Computed values

Calculations on MgTi4N5 (C2/m) with r2SCAN, harmonic yield a lowest optical phonon at Γ (negative if imaginary) by r2SCAN of 201 cm⁻¹, a highest phonon at Γ without the LO shift by r2SCAN of 633 cm⁻¹, a lowest phonon among the waves that double the cell (negative if imaginary) by r2SCAN of 136 cm⁻¹, a most imaginary phonon (negative, or 0 if there is none) by r2SCAN of 0 cm⁻¹, a top of the phonon spectrum by r2SCAN of 659 cm⁻¹ and a mean phonon frequency by r2SCAN of 405 cm⁻¹.